## ordered In0.5Al0.5BO3 (R-3, rhombohedral)
HSE06 hybrid DFT results
calculated least direct gap: 6.10 eV
calculated band gap with spin-orbit coupling: 6.04 eV
density: 4.73 g/cm³
energy above competing phases: 7 meV/atom

## Al2CuPN4 (I-4, tetragonal)
r2SCAN meta-GGA results
electronic permittivity by r2SCAN: 5.17

## Rb2HI (R-3m, rhombohedral)
HSE06 hybrid DFT results
calculated least direct gap: 4.53 eV
calculated band gap with spin-orbit coupling: 4.42 eV

## Fe2Ba2GeO7 (Cc, monoclinic)
r2SCAN+U results
shear modulus: 29 GPa
Young's modulus: 76 GPa